r2SCAN+rVV10 predicts that glassy (SiO2)0.81(Nb2O5)0.161(La2O3)0.03 (remark: a learned potential made the glass; the cells have voids; this method failed its lab check; its conductivities tend to be low) has a Allen-Feldman thermal conductivity (600 K) of 0.798 W/(m K).
r2SCAN+rVV10 predicts that glassy Ge28Se62S10 (remark: a learned potential made the glass; this method failed its lab check; its conductivities tend to be low) has a Allen-Feldman thermal conductivity (600 K) of 0.140 W/(m K).
r2SCAN+rVV10 gives glassy Ge14Sb53Se33 (remark: a learned potential made the glass; this method failed its lab check; its conductivities tend to be low) a Allen-Feldman thermal conductivity (600 K) of 0.159 W/(m K).
r2SCAN+rVV10 gives glassy Al0.5Si0.5O1.597N0.102 (remark: a learned potential made the glass; this method failed its lab check; its conductivities tend to be low) a Allen-Feldman thermal conductivity (600 K) of 1.31 W/(m K).